First-principles data

a free-standing (100) film of 8 cation layers cut from brookite (Pbca) TiO2, indexed on a 9.2 × 5.4 × 5.1 Å cell, bare / r²SCAN+rVV10 (remark: not checked against measurements) / tensile surface stress along the 5.12 Å in-plane lattice vector (compression negative): -4.46 N/m / surface stress perpendicular to the 5.12 Å cell edge (tensile positive): -1.37 N/m / magnitude of the shear component of the surface stress along the 5.12 Å axis: 0.00 N/m